Computed values

Calculations on GaCd<sub>2</sub>LiSe<sub>4</sub> (I-4, #82) with r²SCAN+rVV10 yield a formation energy of -0.88 eV/atom.
Calculations on ErIr2Si2 (I4/mmm) with r2SCAN yield a formation energy of -1.18 eV/atom.
With r²SCAN+U+rVV10, we obtain for InCo<sub>2</sub>Br<sub>8</sub> (C2/m, #12) a formation energy of -0.62 eV/atom.
With r2SCAN, we obtain for Ga<sub>2</sub>ZnMg (Pnma, #62) a formation energy of -0.09 eV/atom.